| crystal | space group | system | method | remark | result |
|---|---|---|---|---|---|
| Si₂Ge≡Ge• centre near the SiO₂/relaxed Si₀.₅Ge₀.₅(001) interface | - | 0.5 Å into the Si0.5Ge0.5 from interface 2, total charge 0, reaction: Ge-H + HCl → Ge-Cl + H2 | RPBE | one path at one site in one model; not checked against measurements | reverse energy barrier 1.07 eV |
| a 3-atom Mn cluster on bare tetragonal W2N(001), of the β-Mo2N type | - | lowest form found, including any reaction with the surface | GGA-PBEsol | the same calculation in r2SCAN+rVV10 missed its lab check; it reacts with the surface, and a lower structure may well be missing; the surface is metastable, as it has a lower form | average adatom–adatom binding energy per atom of the cluster, isolated-adatom reference (positive = attractive) 0.11 eV; E_b = (E_slab + n E_atom − E_cluster/slab)/n 4.61 eV |
| alpha-quartz SiO₂ | P3₂21, No. 154 | complex of substitutional S on the O site and substitutional Ga on the Si site, charge 0, spin 1/2, about C1 symmetry, nucleus: Si with 3 O at 1.59 to 1.60 Å and 1 S at 2.12 Å, 2.12 Å from the atom with the most spin | r2SCAN on HSE06 geometries | the isotropic part lacks core polarization | isotropic hyperfine constant a(²⁹Si) 26.2 MHz; ²⁹Si anisotropic HFCC A_aniso (A∥ = A_iso + 2A_aniso) 0.65 MHz |
| SiC | P63mc | Ga on Si's site at the C core of the basal 90° Shockley partial, 4H polytype, Burgers vector 1/3⟨1-100⟩, line along ⟨11-20⟩, glide plane (0001), core structure: glide set, with the single-period reconstruction, one defect per 12.3 Å of line | dielectric-dependent r2SCAN hybrid on r2SCAN geometries | the same calculation in r2SCAN missed its lab check in Si | binding energy to the dislocation in charge state -1 (positive = attractive) 0.51 eV |
| amorphous HfO₂ on single-layer WS₂ | - | S atom (bonded to 3 W at 2.37 to 2.38 Å; 3.2 Å from the defect's centre; 1.4 Å into the monolayer WS2 from the other interface) at an S vacancy (charge -1; spin moment 1 μB; 1.5 Å into the monolayer WS2 from the interface) in a stack | PBEsol ΔSCF on HSE06+D3(BJ) geometries | atoms' shifts narrowly missed their lab check; one small model of the interface; the mean of any spin-split line | E_B(S 2p, with defect) − E_B(S 2p, same atom without defect) -0.50 eV |
| amorphous oxide with a metal composition of In:Ga:Zn = 1:2:1 | - | H atom (neighbours Zn at 1.68 Å (which has 4 O), In at 2.02 Å (4 O); nearest O at 2.69 and 2.78 Å) at an O vacancy holding one H (charge 0; as H on metal; the missing O was bonded to 1 In, 1 Ga and 1 Zn; nearest metals Ga at 1.8 Å, Zn at 2.2 Å, In at 2.5 Å, Zn at 3.2 Å and Ga at 3.2 Å) | r²SCAN | a learned potential made the glass; this form is never the stable one in HSE06 | N_s↑ − N_s↓ in the atom's PAW sphere 0.011 electrons |
| antipolar orthorhombic (Pbca) Hf0.5Zr0.5O2 with uncompensated vacancies on 1.56% of the O sites | - | clamped to the polar phase's (001) plane at +2% biaxial strain, in its own lowest orientation, one quasi-random Hf16Zr16O63 cell | r2SCAN+rVV10 | - | Bader charge of Hf (average) 2.73 e; Bader charge of Zr (average) 2.61 e; Bader charge of O (average) -1.36 e |
| a-GaZnO (Ga:Zn = 1:5) | - | O atom (bonded to 1 Ga and 2 Zn at 1.79 to 1.95 Å), pristine, quenched model 7 | HSE06 on r2SCAN geometries | such values missed their lab check; a learned potential made the glass; the sign means little, as η is near 1 | ¹⁷O quadrupole coupling constant (C_Q) -3.94 MHz |
| ferroelectric Pca2_1 Hf₀.₅Zr₀.₅O₂(001) film sandwiched between Pd(111) electrodes under short-circuit conditions | - | t_FE = 8 cation layers, ordered alloy, Pd (FCC) strained to match the FE, single domain, abrupt metal/FE interfaces, P = 0 for cubic fluorite | PBEsol in Quantum ESPRESSO on r2SCAN+rVV10 geometries | not checked against measurements; the electrode is strained by up to 5.4% | normal component of the electric field within the film (negative if directed against the polarisation) 3.7 MV/cm |
| Ir | Fm3̄m, No. 225 | solute Ca atoms | r²SCAN | this method missed its lab check on differences between solutes | activation energy for vacancy-mediated diffusion at equilibrium, referenced to the most stable site 3.78 eV |
| aqueous [Au(CH2N5)(OH)]⁻ | - | linear, singlet, ligand bound by 1 ring N; ligand, in any protonation state: 5-aminotetrazolate | B3LYP-D4/C-PCM with no outer waters | - | gold–ring nitrogen bond length 2.022 Å; Au–O(hydroxide) bond distance 2.014 Å |
| gaseous SiCp | - | name: (cyclopentadienyl)silicon | binary-encounter-Bethe (BEB) theory on G0W0 levels//ωB97X-D3(BJ) | not checked against measurements | total ionisation cross section σ_ion for 50 eV electrons 16.1 Å²; total ionisation cross section σ_ion for 70 eV electrons 16.4 Å²; total ionisation cross section σ_ion for 100 eV electrons 15.5 Å²; total ionisation cross section σ_ion for 200 eV electrons 11.8 Å²; total ionisation cross section σ_ion for 500 eV electrons 6.70 Å²; total ionisation cross section σ_ion for 1000 eV electrons 4.01 Å² |